Calculated properties

According to PBEsol+DMFT, WMoPt2 (P4/mmm, #123) has a long-time d-shell moment in the paramagnet (maximum over sites) of 0.142 Bohr magnetons and a maximum instantaneous local moment of a d shell of 1.743 Bohr magnetons.
At the PBEsol+DMFT level, D022 NbPd3 (I4/mmm) shows a long-time d-shell moment in the paramagnet (maximum over sites) of 0.176 Bohr magnetons and a maximum instantaneous local moment of a d shell of 1.772 Bohr magnetons.
According to PBEsol+DMFT, NiNbP2 (P63/mmc) has a long-time d-shell moment in the paramagnet (maximum over sites) of 0.034 Bohr magnetons and a maximum instantaneous local moment of a d shell of 1.711 Bohr magnetons.
According to PBEsol+DMFT, MgTiFe4 (F-43m, #216) has a long-time d-shell moment in the paramagnet (maximum over sites) of 1.200 Bohr magnetons and a maximum instantaneous local moment of a d shell of 2.105 Bohr magnetons.
At the PBEsol+DMFT level, a 2D sheet of VSe5 (Cmcm, #63) (1 layer) shows a long-time d-shell moment in the paramagnet (maximum over sites) of 1.247 Bohr magnetons and a maximum instantaneous local moment of a d shell of 1.984 Bohr magnetons.
According to PBEsol+DMFT, Ni substituting for Fe in FeIr3 (Pm-3m) (1 in 8) has a long-time d-shell moment in the paramagnet (maximum over sites) of 1.114 Bohr magnetons and a maximum instantaneous local moment of a d shell of 2.160 Bohr magnetons.
According to PBEsol+DMFT, Heusler Co2MnGa has a long-time d-shell moment in the paramagnet (maximum over sites) of 3.241 Bohr magnetons and a maximum instantaneous local moment of a d shell of 3.463 Bohr magnetons.
At the PBEsol+DMFT level, F replacing O (F_{O}) (5-fold site) in Sr2CrNbO6 (C2/m, #12) (1 in 18) (remark: not the ground state) shows a long-time d-shell moment in the paramagnet (maximum over sites) of 2.818 Bohr magnetons and a maximum instantaneous local moment of a d shell of 2.986 Bohr magnetons.
At the PBEsol+DMFT level, MgMnAu2 (P4/mmm, #123) shows a long-time d-shell moment in the paramagnet (maximum over sites) of 3.773 Bohr magnetons and a maximum instantaneous local moment of a d shell of 3.863 Bohr magnetons.
According to PBEsol+DMFT, Rb2VF4 (I4/mmm) has a long-time d-shell moment in the paramagnet (maximum over sites) of 2.982 Bohr magnetons and a maximum instantaneous local moment of a d shell of 3.011 Bohr magnetons.
At the PBEsol+DMFT level, Ga replacing Zn (Ga_{Zn}) (12-fold site) in TiZn2 Laves phase (1 in 24) shows a long-time d-shell moment in the paramagnet (maximum over sites) of 0.752 Bohr magnetons and a maximum instantaneous local moment of a d shell of 1.861 Bohr magnetons.
At the PBEsol+DMFT level, a neutral missing Ru atom (v_{Ru}) in MgRuFeP2 (I-4m2, #119) (25-atom cell) shows a long-time d-shell moment in the paramagnet (maximum over sites) of 0.340 Bohr magnetons and a maximum instantaneous local moment of a d shell of 1.692 Bohr magnetons.
According to PBEsol+DMFT, N replacing C (N_{C}) in Fe3C (R-3c, #167) (1 in 8) has a long-time d-shell moment in the paramagnet (maximum over sites) of 1.094 Bohr magnetons and a maximum instantaneous local moment of a d shell of 2.071 Bohr magnetons.
According to PBEsol+DMFT, a neutral Ti-on-Cu antisite defect (Ti_{Cu}) in Ti4MnCu (P4/mmm, #123) (24-atom cell) has a long-time d-shell moment in the paramagnet (maximum over sites) of 0.906 Bohr magnetons and a maximum instantaneous local moment of a d shell of 1.894 Bohr magnetons.
According to PBEsol+DMFT, NiBi2F8 (C2/m, #12) (remark: not the ground state) has a long-time d-shell moment in the paramagnet (maximum over sites) of 1.945 Bohr magnetons and a maximum instantaneous local moment of a d shell of 1.960 Bohr magnetons.
According to PBEsol+DMFT, NiAuTe4 (P2/m) has a long-time d-shell moment in the paramagnet (maximum over sites) of 0.149 Bohr magnetons and a maximum instantaneous local moment of a d shell of 1.029 Bohr magnetons.
According to PBEsol+DMFT, Si substituting for P in Sr2CuP2O8 (C2/m) (1 in 4) (remark: not the ground state) has a long-time d-shell moment in the paramagnet (maximum over sites) of 0.456 Bohr magnetons and a maximum instantaneous local moment of a d shell of 0.869 Bohr magnetons.
According to PBEsol+DMFT, Ru4Al (I4/m, #87) has a long-time d-shell moment in the paramagnet (maximum over sites) of 0.193 Bohr magnetons, a maximum instantaneous local moment of a d shell of 1.574 Bohr magnetons and a ratio of the quasiparticle effective mass to the band mass of 1.262.
At the PBEsol+DMFT level, vanadium replacing Ge in GeO2 (I4/m, #87) (25% V) shows a long-time d-shell moment in the paramagnet (maximum over sites) of 0.920 Bohr magnetons and a maximum instantaneous local moment of a d shell of 1.548 Bohr magnetons.
According to PBEsol+DMFT, Mo replacing Ta (Mo_{Ta}) in B-Ta2O5 (25% Mo) has a long-time d-shell moment in the paramagnet (maximum over sites) of 0.853 Bohr magnetons and a maximum instantaneous local moment of a d shell of 1.640 Bohr magnetons.
According to PBEsol+DMFT, Sb replacing Ge (Sb_{Ge}) in Sr2MnGe2OS6 (P-42_1m, #113) (1 in 8) (remark: not the ground state) has a long-time d-shell moment in the paramagnet (maximum over sites) of 4.780 Bohr magnetons and a maximum instantaneous local moment of a d shell of 4.804 Bohr magnetons.
According to PBEsol+DMFT, Li2NiCuO4 (P2/m) has a long-time d-shell moment in the paramagnet (maximum over sites) of 0.367 Bohr magnetons and a maximum instantaneous local moment of a d shell of 1.211 Bohr magnetons.
At the PBEsol+DMFT level, a (100) slab of NiAuSn2 (Pmmn, #59) (3.8 Å film) shows a long-time d-shell moment in the paramagnet (maximum over sites) of 0.080 Bohr magnetons, a maximum instantaneous local moment of a d shell of 0.966 Bohr magnetons and a ratio of the quasiparticle effective mass to the band mass of 1.200.
According to PBEsol+DMFT, a (100) slab of Co3Ni (Pmmn, #59) (11.9 Å film) has a long-time d-shell moment in the paramagnet (maximum over sites) of 1.171 Bohr magnetons, a maximum instantaneous local moment of a d shell of 1.738 Bohr magnetons and a ratio of the quasiparticle effective mass to the band mass of 2.674.
According to PBEsol+DMFT, FeCoNi (Pnma, #62) has a long-time d-shell moment in the paramagnet (maximum over sites) of 1.824 Bohr magnetons and a maximum instantaneous local moment of a d shell of 2.389 Bohr magnetons.
At the PBEsol+DMFT level, a neutral Co-on-Fe antisite defect (Co_{Fe}) in BaFeCoP2 (I-4m2, #119) (25-atom cell) shows a long-time d-shell moment in the paramagnet (maximum over sites) of 0.217 Bohr magnetons and a maximum instantaneous local moment of a d shell of 1.723 Bohr magnetons.
At the PBEsol+DMFT level, a (001)-oriented film of Mn4GeS8 (about 14 Å thick (on the ordered crystal's own axes), with O for the outermost S) shows a long-time d-shell moment in the paramagnet (maximum over sites) of 4.332 Bohr magnetons and a maximum instantaneous local moment of a d shell of 4.416 Bohr magnetons.
At the PBEsol+DMFT level, Ta4RhGa (I422, #97) shows a long-time d-shell moment in the paramagnet (maximum over sites) of 0.000 Bohr magnetons, a maximum instantaneous local moment of a d shell of 1.266 Bohr magnetons and a ratio of the quasiparticle effective mass to the band mass of 1.009.
At the PBEsol+DMFT level, Zr3TiFe4H4 (Fmm2, #42) shows a long-time d-shell moment in the paramagnet (maximum over sites) of 0.850 Bohr magnetons, a maximum instantaneous local moment of a d shell of 1.855 Bohr magnetons and a ratio of the quasiparticle effective mass to the band mass of 2.327.
At the PBEsol+DMFT level, Hf2ZrNbN4 (R-3m, #166) shows a long-time d-shell moment in the paramagnet (maximum over sites) of 0.135 Bohr magnetons, a maximum instantaneous local moment of a d shell of 1.610 Bohr magnetons and a ratio of the quasiparticle effective mass to the band mass of 1.052.
According to PBEsol+DMFT, FePd3Cu (Cmcm, #63) has a long-time d-shell moment in the paramagnet (maximum over sites) of 2.979 Bohr magnetons and a maximum instantaneous local moment of a d shell of 3.085 Bohr magnetons.
At the PBEsol+DMFT level, a (10-10) slab of Hf2V3Fe (P6_3/mmc, #194) (4.4 Å film) shows a long-time d-shell moment in the paramagnet (maximum over sites) of 0.557 Bohr magnetons, a maximum instantaneous local moment of a d shell of 1.960 Bohr magnetons and a ratio of the quasiparticle effective mass to the band mass of 1.375.